Computed values

Compound; Space group; Case; Functional; Remark; Result
O3-CoO2; -; -; MS-B86bl; -; "density of states within about 0.2 eV of the Fermi level 0.707 states/eV per atom; mean Fermi velocity 1.856 10⁵ m/s; spin polarisation near the Fermi level -92.78 %; largest spin moment on one atom 0.675 μB"
Ti2InN; P63/mmc; -; LDA; -; density of states within about 0.2 eV of the Fermi level 0.559 states/eV per atom
PTeSe3; P21/m; P = 6 GPa; HSE06; doubtful; density of states within about 0.2 eV of the Fermi level 0.293 states/eV per atom
VRh3; Pm-3m; +1.6% biaxial strain in the (001) plane, other dimensions held; PBEsol; doubtful: the average over energy may be far from the value at the Fermi level itself, and can even change the other way; density of states within about 0.2 eV of the Fermi level 0.621 states/eV per atom